Calculated properties

tetragonal C1 Fe1 Mg1 Mn2 in P4/mmm / r²SCAN + spin-orbit coupling / μ_orb of Mn (spins ∥ [1 1̄ 0]) 0.013 Bohr magnetons / μ_orb of Fe (spins ∥ [1 1̄ 0]) 0.044 Bohr magnetons / μ_orb of C (spins ∥ [1 1̄ 0]) -0.003 Bohr magnetons / orbital magnetic moment of manganese with spins along [0.64 0.64 1] 0.011 Bohr magnetons / orbital magnetic moment of iron with spins along [0.64 0.64 1] 0.048 Bohr magnetons / orbital magnetic moment of carbon with spins along [0.64 0.64 1] -0.002 Bohr magnetons